{"formula": "Mg6RhAg", "sg": "I4/mmm", "xc": "r2SCAN meta-GGA", "calculated Eg [eV]": 0.00}
{"formula": "HfZr3N4", "sg": "#123", "case": "(110)-oriented surface, film 6.8 angstroms in thickness", "xc": "r2SCAN+SOC", "calculated Eg [eV]": 0.00}
{"formula": "K2NaP", "sg": "Cmcm", "xc": "r2SCAN meta-GGA", "calculated Eg [eV]": 0.81}
{"formula": "LaFe2AlO6", "sg": "Imm2", "case": "(100) surface, 11.1 Å film", "xc": "DFT (PBEsol)", "calculated Eg [eV]": 0.00}
{"formula": "Sc2Al4As5Se", "sg": "#5", "xc": "HISS", "calculated Eg [eV]": 0.00}
{"formula": "Ag2AsSe3", "sg": "Imm2", "case": "(010) surface, 12.0 Å film", "xc": "BLYP", "calculated Eg [eV]": 0.00}
{"formula": "Cs2Ga2As2O", "case": "(110)-oriented film, thickness: approx. 8 Å, indexing: ordered cell, substitution: K for outermost Cs", "xc": "HISS", "calculated Eg [eV]": 2.13}
{"formula": "V5Ru6Zn", "sg": "#65", "xc": "HSE06 hybrid DFT", "calculated Eg [eV]": 0.00}